- Langmuir–Hinshelwood step cyclo[C(CHCH₂)CH(O)CHCHCH](a) + O(a) → cyclo[C(CHCH)CH(O)CHCHCH](a) + OH(a) over Rh(100): harmonic transition-state theory on r2SCAN+rVV10//rev-vdW-DF2 (remark: the same calculation in rev-vdW-DF2 missed its lab check on barriers) log10 of the forward rate constant in s⁻¹ (200 °C, per site at unit coverages) -0.2, log10 of the forward rate constant in s⁻¹ (300 °C, per site at unit coverages) 2.0, log10 of the forward rate constant in s⁻¹ (400 °C, per site at unit coverages) 3.5, log10 of the backward rate constant in s⁻¹ (300 °C, per site at unit coverages) 1.5
- decomposition HCOOH* → HCO* + OH* at 1.8 PhEt nm⁻² precoverage on Ru(101̄5), 1.69 nm² cell, PhEt: ethylbenzene: harmonic transition-state theory on rev-vdW-DF2 (remark: this method missed its lab check on clean surfaces' barriers; an adsorbed state may be short-lived) log10 of the forward rate constant in s⁻¹ (200 °C) 9.8, log10 of the forward rate constant in s⁻¹ (300 °C) 10.2, log10 of the forward rate constant in s⁻¹ (400 °C) 10.6
- the reaction H2O* + I* → HI* + OH* on Mo(110) precovered with 6.2 I per nm², 1.12 nm² cell: harmonic transition-state theory on r2SCAN+rVV10//rev-vdW-DF2 (remark: the same calculation in rev-vdW-DF2 missed its lab check on clean surfaces' barriers; the path may rise further; only an estimate, as no saddle converged) log10 of the forward rate constant in s⁻¹ (200 °C, per site at unit coverages) 0.0, log10 of the forward rate constant in s⁻¹ (300 °C, per site at unit coverages) 2.0, log10 of the forward rate constant in s⁻¹ (400 °C, per site at unit coverages) 3.4, log10 of the backward rate constant in s⁻¹ (300 °C, per site at unit coverages) 10.7
- the reaction Ir(cod)(Cp)* + O* → Ir(Cp)* + cyclo[CH(O)CH2CH2CHCHCH2CH2CH]* on Ir(211), cod: 1,5-cyclooctadiene: harmonic transition-state theory on r2SCAN+rVV10//rev-vdW-DF2 (remark: the same calculation in rev-vdW-DF2 missed its lab check on barriers; an adsorbate's ring lies on the surface, and has nearly left its metal; the saddle is only one stage's, and another may be higher; the barrier may be far too high, as the path may not begin at the reactant's lowest pose; DFT didn't follow the whole path) log10 of the forward rate constant in s⁻¹ (200 °C, per site at unit coverages) -24.2, log10 of the forward rate constant in s⁻¹ (300 °C, per site at unit coverages) -17.9, log10 of the forward rate constant in s⁻¹ (400 °C, per site at unit coverages) -13.4